DFT results

We ran PW91 on SnGe2C (P-6m2) and found that its E_f is 0.52 eV atom⁻¹.